Computed values

According to HSE06, tetragonal ScNbPd14 (P4/mmm) has a mean density of states in a window of roughly ±0.4 eV centred on EF of 0.592 states/eV per atom. According to r2SCAN+rVV10, neutral C_i in tetragonal TiNi2Al5 (I4/mmm) (supercell size: 32 atoms) has a mean density of states in a window of roughly ±0.4 eV centred on EF of 0.301 states/eV per atom. According to HSE06, rhombohedral Ca2LaAl9 (R-3m) has a mean density of states in a window of roughly ±0.4 eV centred on EF of 0.366 states/eV per atom. At the HSE06 level, Zr2Nb2CN (P4mm) shows a mean density of states in a window of roughly ±0.4 eV centred on EF of 0.446 states/eV per atom, a Hill shear modulus of 97.53 GPa, an E_VRH of 251.8 GPa, a c11 of 366.1 GPa, a c12 of 124.7 GPa and a c13 of 128.2 GPa. At the PBEsol level, Pb substituting for Bi in BaPd4Bi2 (P42/mnm) (1 in 8) shows a mean density of states in a window of roughly ±0.4 eV centred on EF of 0.559 states/eV per atom. According to r²SCAN, In substituting for Mg in MgAg2TeSe4 (Imma) (1 in 4) has a mean density of states in a window of roughly ±0.4 eV centred on EF of 0.158 states/eV per atom. At the HSE06 level, Mo_W (3-fold site) in trigonal Nb2WAlC2 (P3m1) (1 out of 8) (remark: doubtful: the cells may differ in a second way, such as a distortion that only some of them made, so their differences needn't come from the stated change) shows a mean density of states in a window of roughly ±0.4 eV centred on EF of 0.321 states/eV per atom. According to PBEsol, monoclinic PtPd2Te4Se2 (Cm) (remark: doubtful: the average over energy may be far from the value at the Fermi level itself, and can even change the other way) has a mean density of states in a window of roughly ±0.4 eV centred on EF of 0.416 states/eV per atom. At the optB88-vdW level, cubic Pd2AgSe4 (Fd-3m) shows a mean density of states in a window of roughly ±0.4 eV centred on EF of 0.503 states/eV per atom. According to LDA, tetragonal CePdGa6 (P4/mmm) has a mean density of states in a window of roughly ±0.4 eV centred on EF of 1.522 states/eV per atom. According to PBEsol, neutral V_Te (next to 1 La and 5 Y) in orthorhombic LaY3Te4 (Cmmm) (supercell size: 48 atoms) has a mean density of states in a window of roughly ±0.4 eV centred on EF of 0.633 states/eV per atom. According to MS-B86bl, Ta_Mo (next to 1 Al, 3 Ti and 4 W) in rhombohedral TiW2Mo4Al (R-3m) (1 out of 16) has a mean density of states in a window of roughly ±0.4 eV centred on EF of 0.790 states/eV per atom. At the PBEsol level, Mg_In in tetragonal BaAuIn2Ge (I4mm) (1 out of 10) shows a mean density of states in a window of roughly ±0.4 eV centred on EF of 0.363 states/eV per atom. According to r²SCAN, La_Yb in hexagonal YbHg2 (P6/mmm) (1 out of 12) (remark: doubtful: the average over energy may be far from the value at the Fermi level itself, and can even change the other way) has a mean density of states in a window of roughly ±0.4 eV centred on EF of 3.466 states/eV per atom. According to optPBE-vdW, Ni3Sn-type Ti3In has a mean density of states in a window of roughly ±0.4 eV centred on EF of 1.321 states/eV per atom. According to r2SCAN+rVV10, In substituting for Sr in SrRuO3 (I4/mcm) (1 in 8) has a mean density of states in a window of roughly ±0.4 eV centred on EF of 0.324 states/eV per atom, a spin polarization near EF of -83.56 %, a net spin magnetisation per cell of 15 μB and a max. atomic spin moment ms of 1.159 μB. At the rMS-RPBEl level, neutral V_P (8-fold site) in tetragonal PaP2 (P4/nmm) (supercell size: 24 atoms) shows a mean density of states in a window of roughly ±0.4 eV centred on EF of 0.823 states/eV per atom. At the r2SCAN-L level, Zn_Cu in tetragonal SrCu4As2 (P42/mnm) (1 out of 16) shows a mean density of states in a window of roughly ±0.4 eV centred on EF of 0.249 states/eV per atom. According to HSE06, monoclinic GeSi3C3Sn (Pm) has a mean density of states in a window of roughly ±0.4 eV centred on EF of 0.037 states/eV per atom. At the HSE06 level, neutral V_B in cubic Sc2Co6B (Fm-3m) (supercell size: 36 atoms) shows a mean density of states in a window of roughly ±0.4 eV centred on EF of 0.373 states/eV per atom, a spin polarization near EF of -53.57 %, a net spin magnetisation per cell of 27.6 μB and a max. atomic spin moment ms of 1.575 μB. At the PBEsol level, neutral V_In (site 2 of 3) in tetragonal Sc2RhIn8 (P4/mmm) (supercell size: 33 atoms) shows a mean density of states in a window of roughly ±0.4 eV centred on EF of 0.414 states/eV per atom. At the HSE12 level, hexagonal Sc2Mn3Fe (P63/mmc) shows a mean density of states in a window of roughly ±0.4 eV centred on EF of 0.489 states/eV per atom, a spin polarization near EF of -6.48 % and a max. atomic spin moment ms of 2.833 μB. According to vdW-DF-cx, Zr substituting for Ti in TiWAl6 (C2/m) (1 in 6) has a mean density of states in a window of roughly ±0.4 eV centred on EF of 0.310 states/eV per atom. According to optB86b-vdW, monoclinic Ca4MgNbO6 (C2/m) has a mean density of states in a window of roughly ±0.4 eV centred on EF of 0.435 states/eV per atom.